Within DFT (r2SCAN), Fe5GaAl4 in P4/mmm is found to have an intermediate-to-maximum principal plasma frequency ratio of 1, a planar-surface αs of 45 %, a T_vis (daylight, 10 nm thick film) of 21 %, a −ε1/ε2 at 633 nm of 0.00, a reflectance at 633 nm of 53 % and a reflectance difference between polarizations at 633 nm of 3 points.